1. monoclinic zirconium dioxide (P2$_1$/c, monoclinic), $\mathrm{F_{O}}$-$\mathrm{Y_{Zr}}$ associate, charge +1, spin 1/2, on the O site with 3 Zr at a mean 2.09 Å, about C1 symmetry, nucleus: Zr with 7 O at 2.05 to 2.28 Å, 2.18 Å from the atom with the most spin: DD-PBE0 on HSE06 geometries C$_Q$(⁹¹Zr) 19.8 MHz, atomic spin population (Voronoi partitioning) -0.014 electrons